Simulation summary

- monoclinic Li2HgSiSe3Te in Cm, no. 8: HSE06 hybrid DFT calculated band gap 1.83 eV